First-principles data

compound	symmetry	system	method	remark	mean electron mass [m_e]	experiment
AlBN2	P3m1	-1.5% uniaxial strain along [1-100]	DFT (PBEsol)	-	0.49	-
NaLi3Br4	Pm-3m	-	DFT (PBEsol)	-	0.33	-
ordered Na0.25Li1.75Se	P-43m, no. 215	-	WC	-	0.40	-
CuAu-ordered Ga0.5Al0.5N	-	-	WC	-	0.25	-
CaO	-	pressure: 12 GPa	DFT (LDA)	-	0.50	CaO (phase not stated) at ambient pressure: electron mass 0.68 m_e (700 to 800 K, polaron, Hall mobility)
InB2N3	P3m1, no. 156	-	DFT (PBEsol)	-	0.28	-
ordered Sn0.5Si0.5O2	I-4, no. 82	-	DFT (PBEsol)	-	0.60	-
CaZn3O4	P-43m	-	PBE+D3(BJ)	-	0.25	-
Ca2ZnN2	I4/mmm, no. 139	+1.6% biaxial strain parallel to (001)	GLLB-SC	doubtful	0.45	-
Na2Te	Fm-3m, no. 225	-	DFT (PBEsol)	-	0.21	-
defect chalcopyrite ZnIn2Se4	-	-	rev-vdW-DF2	-	0.09	-
alpha-NaFeO2-type NaInO2	-	using the CuInO2 cell parameters	TPSS	-	0.26	-
Al6P5N	P31m, no. 157	-	DFT (PBEsol)	-	0.38	-
IrF3	R-3c, no. 167	-	DFT (PBEsol)	doubtful	9.19	-
cubic K2SiF6	Fm-3m	-	GLLB-SC	doubtful: the pseudopotential, basis or grid may have caused an error	0.68	-
rutile SnO2	P4_2/mnm, no. 136	-0.5% biaxial strain parallel to (001)	DFT (PBE)	-	0.17	unstrained SnO2 (P42/mnm): electron mass 0.3 m_e (density-of-states)